Calculated properties

r2SCAN + SOC run on K₄CdBr₆ (space group R3̄c, no. 167), hole carriers (remark: The holes are so heavy that they may hop rather than move in bands, which the calculation assumes) finished: highest power factor over relaxation time (300 K) = 7.1 ×10¹⁰ W/(m K² s), highest power factor over relaxation time (600 K) = 8.7 ×10¹⁰ W/(m K² s), highest power factor over relaxation time (900 K) = 9.0 ×10¹⁰ W/(m K² s)